{"compound": "Ta4CoSi", "space_group": "No. 97", "system": "(100) surface, 6.1 Å thick", "method": "r²SCAN", "calculated energy gap [eV]": 0.00}
{"compound": "LaTeO4F", "space_group": "C2/m", "system": "(110) surface, 11.8 Å film", "method": "HISS", "calculated energy gap [eV]": 6.17}
{"compound": "Ga3AlSeTe5", "space_group": "No. 8", "system": "(010) surface, 8.3 Å thick", "method": "PBEsol", "calculated energy gap [eV]": 1.27}
{"compound": "Cu2ZnBr4", "space_group": "No. 121", "system": "(101) surface, 14.9 Å thick", "method": "HSE06", "calculated energy gap [eV]": 3.13}